{"formula": "Ti6Sn2Sb", "sg": "P-62m", "xc": "r2SCAN", "Im ε_inter at ħω = 0.5 eV": 63, "Im ε_inter at ħω = 0.75 eV": 38, "Im ε_inter at ħω = 1 eV": 45, "Im ε_inter at ħω = 1.25 eV": 39, "Im ε_inter at ħω = 1.5 eV": 27, "Im ε_inter at ħω = 2 eV": 12}
{"formula": "YAuAl₂ intermetallic", "sg": "Cmcm", "xc": "r2SCAN", "Im ε_inter at ħω = 0.5 eV": 17, "Im ε_inter at ħω = 0.75 eV": 18, "Im ε_inter at ħω = 1 eV": 18, "Im ε_inter at ħω = 1.25 eV": 30, "Im ε_inter at ħω = 1.5 eV": 30, "Im ε_inter at ħω = 2 eV": 28}
{"formula": "hafnium titanium selenide (HfTi₄Se₁₀)", "sg": "P-3m1", "xc": "r2SCAN+rVV10", "Im ε_inter at ħω = 3 eV": 6.8, "Im ε_inter at ħω = 5 eV": 6.9}
{"formula": "ScPdZnIn intermetallic", "sg": "F-43m", "xc": "r2SCAN", "Im ε_inter at ħω = 0.5 eV": 21, "Im ε_inter at ħω = 0.75 eV": 16, "Im ε_inter at ħω = 1 eV": 14, "Im ε_inter at ħω = 1.25 eV": 36, "Im ε_inter at ħω = 1.5 eV": 44, "Im ε_inter at ħω = 2 eV": 12}
{"formula": "lanthanum copper rhodium oxide (LaCu₃Rh₄O₁₂)", "sg": "Im-3", "xc": "r2SCAN+U", "Im ε_inter at ħω = 3 eV": 8.2, "Im ε_inter at ħω = 5 eV": 5.9}
{"formula": "SrNiPt₂Ga₄ intermetallic", "sg": "R-3m", "xc": "r2SCAN", "Im ε_inter at ħω = 0.5 eV": 48, "Im ε_inter at ħω = 0.75 eV": 51, "Im ε_inter at ħω = 1 eV": 30, "Im ε_inter at ħω = 1.25 eV": 19, "Im ε_inter at ħω = 1.5 eV": 15, "Im ε_inter at ħω = 2 eV": 15}
{"formula": "calcium nitride (Ca₃N₄)", "sg": "C2/m", "xc": "r2SCAN", "Im ε_inter at ħω = 0.5 eV": 30, "Im ε_inter at ħω = 0.75 eV": 24, "Im ε_inter at ħω = 1 eV": 20, "Im ε_inter at ħω = 1.25 eV": 15, "Im ε_inter at ħω = 1.5 eV": 9.4, "Im ε_inter at ħω = 2 eV": 2.0}
{"formula": "TaWCrMn intermetallic", "sg": "F-43m", "xc": "r2SCAN", "Im ε_inter at ħω = 3 eV": 25, "Im ε_inter at ħω = 5 eV": 17}